Computed values

G0W0@ωB97X-D3(BJ)//ωB97X-D3(BJ) predicts that gaseous Co(vtms)(CO)2(NO) (name: dicarbonyl(nitrosyl)(vinyltrimethylsilane)cobalt) (remark: not checked against measurements; spin-contaminated) has an electron binding energy of occupied level 25, numbered downward from the highest with degenerate levels taken together of 15.4 eV, an electron binding energy of occupied level 26, numbered downward from the highest with degenerate levels taken together of 15.7 eV, an electron binding energy of occupied level 27, numbered downward from the highest with degenerate levels taken together of 15.9 eV, an electron binding energy of occupied level 28, numbered downward from the highest with degenerate levels taken together of 16.1 eV, an electron binding energy of occupied level 29, numbered downward from the highest with degenerate levels taken together of 16.3 eV and an electron binding energy of occupied level 30, numbered downward from the highest with degenerate levels taken together of 16.4 eV.